Simulation summary

According to PBEsol, Mg2AgPtSb2 in P-4m2 has a polycrystalline longitudinal sound velocity of 4.123 km s⁻¹, an aggregate shear-wave velocity V_S of 2.178 km s⁻¹ and a θ_D from elastic constants of 260.6 K. According to PBEsol, Mo2VN3 in Amm2 has a polycrystalline longitudinal sound velocity of 8.919 km s⁻¹, an aggregate shear-wave velocity V_S of 5.148 km s⁻¹ and a θ_D from elastic constants of 806.2 K. According to PBEsol, In2TaNbO8 in P2 has a polycrystalline longitudinal sound velocity of 6.075 km s⁻¹, an aggregate shear-wave velocity V_S of 3.056 km s⁻¹ and a θ_D from elastic constants of 445.0 K. At the SevenNet-0 (machine-learned potential) level, In4AlGaN6 in Pm shows a polycrystalline longitudinal sound velocity of 5.932 km s⁻¹, an aggregate shear-wave velocity V_S of 3.155 km s⁻¹ and a θ_D from elastic constants of 431.7 K. At the PET-OMAD-S (machine-learned potential) level, V6PdSi in Pm-3 shows a polycrystalline longitudinal sound velocity of 6.699 km s⁻¹, an aggregate shear-wave velocity V_S of 3.578 km s⁻¹ and a θ_D from elastic constants of 506.9 K. At the PBEsol level, MgNiPdAl in I4/mmm shows a polycrystalline longitudinal sound velocity of 5.288 km s⁻¹, an aggregate shear-wave velocity V_S of 2.595 km s⁻¹ and a θ_D from elastic constants of 361.1 K. At the HSE12s level, Ta2MoN3 in R32 shows a polycrystalline longitudinal sound velocity of 7.247 km s⁻¹, an aggregate shear-wave velocity V_S of 4.196 km s⁻¹ and a θ_D from elastic constants of 636.4 K. When MgO (Fm-3m) is measured, the Debye temperature is 950 K (calorimetric, from low-temperature heat capacity). When MgO (rock salt, Fm-3m) is measured, the longitudinal speed of sound is 9.707 km/s (300 K, Hill average of single-crystal elastic constants, ultrasonic pulse) and the transverse speed of sound is 6.04 km/s (293 K, Hill average of single-crystal constants, resonance). At the PET-OMAD-S (machine-learned potential) level, zinc-blende magnesium oxide shows a polycrystalline longitudinal sound velocity of 8.136 km s⁻¹, an aggregate shear-wave velocity V_S of 4.218 km s⁻¹ and a θ_D from elastic constants of 613.8 K.